Computed values

H/Si(100)-(2×1) with H-Si-Si-H dimers, etch step (*Si)2(*SiH)SiF + HF(g) + H2O(g) → (*Si)2SiF2 + *SiH2 + H2O(g) (HF breaking the Si-Si dimer bond, with H2O as the proton's relay; doped with P; P in place of a subsurface Si, two bonds from the site), cell area 1.18 nm² by HSE06-D3(BJ)//r²SCAN+rVV10 (remark: not checked against measurements; a state is metallic, and so sensitive to the k-mesh; its electronic state is in doubt) -> E(slab with both reactants co-adsorbed) − E(slab) − ΣE(isolated molecules) -0.83 eV
amorphous ZrO2 network, reaction Zr-O + HBr → Zr-Br + H-O of one molecule with one Zr-O bond, single 1.94 Å bond picked for low TS energy, attacked Zr 6-fold coordinated by O, leaving O 2-fold coordinated by Zr, bond angle at that O 150° by r²SCAN+rVV10 (remark: this method missed its lab check on reaction energies; a learned potential made the glass; other bonds change too; the search is unsure in glasses with a metal; the molecule falls apart with no barrier; the attacked bond doesn't fully break) -> ΔrG at 25 °C and gas partial pressures of 1 bar each 0.24 eV, ΔrG at 400 °C and gas partial pressures of 1 bar each 0.86 eV, ΔrG at 900 °C and gas partial pressures of 1 bar each 1.68 eV
amorphous Ga-Zn oxide (Ga:Zn = 1:5), O atom (bonded to 4 Zn; to 5 Zn without the defect; 3.02 Å from the defect) at an O vacancy with one H 2.6 Å away (charge -1; as H on metal; the missing O was bonded to 1 Ga and 2 Zn; the metals nearest to the vacant site are Zn at 1.4 Å, Zn at 1.5 Å, Zn at 1.8 Å, Ga at 2.5 Å and Zn at 2.9 Å) by r2SCAN (remark: such values missed their lab check; a learned potential made the glass; it may ionize in a larger cell; metals trap two of the electrons, and in HSE06 such forms are almost never as stable as charge +1; the sign means little, as η is near 1) -> oxygen-17 quadrupolar coupling C_Q -2.82 MHz, quadrupolar asymmetry parameter ηQ 0.93
zinc-blende cadmium(II) telluride, ruthenium substituting for cadmium, net spin moment: 1 μB for charge +1, 2 μB for charge 0, metastable defect configuration for charge 0 by HSE06 -> generalised configuration coordinate offset ΔQ between the +1 and 0 charge states 5.59 amu^½ Å, peak atomic displacement for the +1/0 charge-state pair 0.22 Å
lone Sn adatom at a square-microfaceted A step on Cu(111) by r²SCAN+rVV10 (remark: this method missed its lab check on metal adatoms) -> Ead at the lower side of the step edge (isolated-atom reference, negative = stable) -4.539 eV
single Fe atom adsorbed on monolayer 1T-PtSe2 by transition-state theory on HSE06//r²SCAN+rVV10 with r²SCAN+rVV10's prefactor (remark: the same calculation in r2SCAN+rVV10 missed its lab check on barriers; the program warned about an electronic state; may depend on the cell and k-mesh) -> adatom hop rate per path along the easy diffusion direction at 25 °C 1.1e+07 s⁻¹, adatom hop rate per path along the easy diffusion direction at 100 °C 1.4e+08 s⁻¹, adatom hop rate per path along the easy diffusion direction at 250 °C 2.6e+09 s⁻¹, adatom hop rate per path along the easy diffusion direction at 400 °C 1.3e+10 s⁻¹
amorphous indium zinc oxide with an atomic In:Zn ratio of 2:1, O atom (bonded to 1 In and 3 Zn; 2.95 Å from the defect) at interstitial H (charge +1; as a hydroxyl; nearest metals Zn at 2.4 Å, In at 2.6 Å, In at 2.7 Å, In at 2.7 Å and Zn at 3.0 Å) by HSE06 on r²SCAN geometries (remark: such values missed their lab check; a learned potential made the glass; includes a lasting rearrangement of the glass) -> oxygen-17 quadrupolar coupling C_Q -2.25 MHz
rhombohedral barium metatitanate (R3m, #160), manganese substituting for barium, μi = μi(pure element) for every species by rev-vdW-DF2 with HSE06 band edges (remark: not checked against measurements) -> midgap formation energy 4.33 eV, most stable charge state with the Fermi level at midgap 1 e
RuTi (Pm-3m), dissolved Si, rich limits set by the pure elements or spontaneous vacancies, ignoring other compounds by optB86b-vdW on r²SCAN geometries (remark: the same calculation in r2SCAN missed its lab check; this route is in doubt) -> Ru-rich equilibrium activation enthalpy of diffusion via V_Ru, with its most stable site as the zero of energy 8.96 eV, equilibrium activation energy Q for diffusion via Ti vacancies in the Ru-rich limit, measured from its lowest-energy site 4.60 eV, equilibrium activation energy Q for diffusion via Ru vacancies in the Ti-rich limit, measured from its lowest-energy site 4.86 eV, Ti-rich equilibrium activation enthalpy of diffusion via V_Ti, with its most stable site as the zero of energy 6.62 eV
AB-type thermal ALD of Mo on Mo(321) (A = bis(ethylbenzene)molybdenum, B = NH3), doses: 10 Pa for 2 s then 100 Pa for 10 s, with 5 s purges, PhEt: ethylbenzene by a mean-field microkinetic model on r²SCAN+rVV10//rev-vdW-DF2 (worse than guessing on published processes) (remark: this model missed its lab check; every site acts as a step edge in the model; the precursor already loosens a ligand as it lands; the model has no sink for the precursor's carbon, so any that stays limits growth; saturation is unsure, as dense layers rebuild the surface; no growth of Mo, with solid MoN favoured; that may be false, as this functional puts deposition too far uphill) -> net number of Mo atoms deposited per unit area per cycle at 200 °C 0.00 atoms/nm²
single H adatom on the W(211) surface by RPBE (remark: the same calculation in r2SCAN+rVV10 missed its lab check on barriers) -> hopping diffusion barrier E_hop along the lowest-barrier direction 0.671 eV, adatom migration barrier for hopping in the second most favourable direction 0.802 eV
amorphous mixed oxide of indium, gallium and zinc in the atomic proportions 5:1:6, In atom (bonded to 6 O at 2.07 to 2.58 Å), defect-free quenched configuration #6 by r²SCAN with semicore states (remark: such values missed their lab check, which had only other elements; a learned potential made the glass) -> ¹¹⁵In quadrupolar coupling constant C_Q 271 MHz